Computed values

formula; space group; case; theory; lattice constant a [Å]; lattice constant c [Å]; density [g/cm³]; mean distance to the nearest neighbour [Å]; shortest distance from Bi to its first shell of neighbours [Å]; longest distance from Bi to its first shell of neighbours [Å]
Pd6AlBi; P4/mmm; -0.5% uniaxial strain along [001]; DFT-PBEsol; 3.974; 7.846; 11.72; 2.730; 2.810; 2.884